Simulation summary

DFT (r2SCAN) predicts that Si substituting for Co at the coincidence interface of B20 CoSi(001) with Ta-terminated WC-type TaN(0001) (interface supercell with 8:21 surface cells, twist 0°, TaN strain components -0.5% and -1.5%, 1 antisite atom per 1.54 nm²) (remark: not checked against measurements; an idealized interface, with no sites tried inside the TaN; the host has moments that may be an artifact; the interface was relaxed in a higher electronic state; the conductor would break within itself first) has a surface segregation energy of an antisite defect in bulk CoSi to the CoSi fracture surface, negative if bound of -2.54 eV.
DFT (r2SCAN) predicts that Co substituting for Si at the coincidence interface of B20 CoSi(001) with Ru(0001) (interfacial area of 0.96 nm² per antisite, 5:15 surface-cell matching, rotated 11.6°, strains of 2.5% and -1.4% applied to Ru) (remark: not checked against measurements; an idealized interface, with no sites tried inside the Ru; the host has moments that may be an artifact; the interface was relaxed in a higher electronic state; the conductor would break within itself first) has a surface segregation energy of an antisite defect in bulk CoSi to the CoSi fracture surface, negative if bound of -0.40 eV.